DFT results

HSE predicts that NaAlSe₂ (C2/c) (-0.8% equibiaxial strain in (001)) (remark: without LO-TO splitting) has a highest Γ-point phonon frequency of 428 cm-1. HSE06+D3 gives Sb₂S₂Se (R3̄m) (remark: without LO-TO splitting) a highest Γ-point phonon frequency of 294 cm-1.